Calculated properties

ScCuB (Cmcm) by r2SCAN => L* 74, a* coordinate in CIELAB color space 2, b* value 0.00, C* (CIELAB color) 2